compound; symmetry; theory; formation energy per atom [eV/atom]
ZnBe2Se3; Pna2_1; r2SCAN+rVV10; -0.89
Mo3Al4B2; P2/c; DFT (r2SCAN); -0.38
Cu6Ni3W4S20; C2; r2SCAN+rVV10; -0.44
MgInN; R-3m; DFT (r2SCAN); -0.24
Hf2W3Zn; R-3m; DFT (r2SCAN); -0.02
Zn3SnSe5; P3m1; r2SCAN+rVV10; -0.68
Ca3Ag4Au3; Pnma; DFT (r2SCAN); -0.49
SrCu2RhN3; Pm; DFT (r2SCAN); -0.13
CoThCl6; Pnna; r2SCAN+U+rVV10; -1.89
MgFe3AlZrO9; P3c1; DFT (r2SCAN); -2.44
Lu2RuO6; P-1; hybrid DFT (HSE06); -2.36
BiSbCl8; Pnma; DFT (r2SCAN); -0.95
TaMn2Fe6; I4_1/amd; DFT (r2SCAN); -0.01
GeTaSe4; P2_1; r2SCAN+rVV10; -0.55
LiO2; Pbca; r2SCAN+rVV10; -1.00
CuSn3As5; P2_1/m; r2SCAN+rVV10; -0.04